Within HSE06-D3(BJ)//r²SCAN+rVV10 with a ωB97M-V cluster correction, the reaction O-H* + O-MoCl4* → (O)2MoCl3* + HCl (later ligand exchange; following O-H* + MoCl5 → O-MoCl4* + HCl; the grafted Mo is bonded to one O and one OH of the surface) on amorphous SiO₂ with 4.1×10¹⁴ OH/cm² (1.45 nm² surface cell) (remark: r2SCAN+rVV10 missed its lab check on barriers; a higher saddle may lie on the way; one patch of a glass that a learned potential made) is found to have an E_a of 0.67 eV, a reverse barrier height with respect to the products in their adsorbed state of 0.05 eV and an overall activation energy, largest rise from any state to a later one, with desorption included of 0.84 eV.

Within HSE06-D3(BJ)//r²SCAN+rVV10, the etch step (*Ge)2Ge(OH)2 + H2O(g) + H2O(g) → (*Ge)Ge(OH)3 + *GeH + H2O(g) (H2O breaking the Ge-Ge back bond, with a second H2O as the proton's relay; once the site has reacted with 1 H2O) on Si₀.₅Ge₀.₅(100)(2×1) with one H per dimer atom (1.22 nm² surface cell) (remark: r2SCAN+rVV10 missed its lab check on barriers; a lower path may exist; one random arrangement of the alloy) is found to have an intrinsic activation energy (relative to the adsorbed reactant) of 2.42 eV, a transition state energy with respect to the separated reactants of 1.40 eV and an energy barrier of the back reaction from the adsorbed products of 1.43 eV.